RhV15 in #221, neutral C at an interstitial site (C_i), supercell of 32 atoms, under vanadium-rich conditions by GGA-PBEsol => formation energy -0.7 eV
Al2InN3 in #44, neutral H at an interstitial site (H_i), 54-atom supercell, elemental reference states by MACE-MPA-0+D3(BJ) (machine-learned potential) => formation energy 0.5 eV
Co2InTa in #225, (110) face, film thickness 8.6 Å by mBEEF => calculated energy gap 0.0 eV
Ca2MoN3 in #2, (100) face, film thickness 9.8 Å by MVS => E_vac − E_VBM 2.5 eV
LaAuSTe in R-3m, sheet, 2 layers by rVV10 => average nearest-neighbor distance ⟨d_NN⟩ 2.808 Å, thickness t measured between outermost atomic centres 21.02 Å, mean interlayer distance 12.17 Å
PtS6Sn2 in #148 by PET-OMat-S+D3(BJ) (machine-learned potential) (remark: doubtful: it relaxed to a cell whose proportions differ from the given one's by over 8%) => single-crystal elastic constant C44 14.89 GPa, Poisson's ratio from the Hill-averaged bulk and shear moduli 0.227
BrClHTl in #8, (010) face, film thickness 15.0 Å by HLE17 => CBM depth below vacuum 2.7 eV
B2V2Zr in #139, (100) face, film thickness 6.8 Å by GGA-PBEsol => mean density of states in a window of roughly ±0.2 eV centred on E_F 0.840 states/eV per atom